HSE06-D3(BJ)//r2SCAN+rVV10 predicts that the reaction O-Mn(EtCp)* + H2O → O-Mn(OH)* + EtCpH (co-reactant's ligand exchange; following O-H* + Mn(EtCp)2 → O-Mn(EtCp)* + EtCpH; the grafted Mn is bonded to one O and one OH of the surface) on hydroxylated (101) surface of α-cristobalite SiO2, 4.9 OH nm⁻², all single silanols (1.63 nm² supercell) (remark: r2SCAN+rVV10 missed its lab check on barriers) has an activation barrier (from the adsorbed state) of 0.70 eV, a transition-state energy (relative to the separated reactants) of -0.02 eV, a reverse barrier (from the adsorbed products) of 0.58 eV and an overall barrier (largest rise from any state to a later one, desorption included) of 0.91 eV.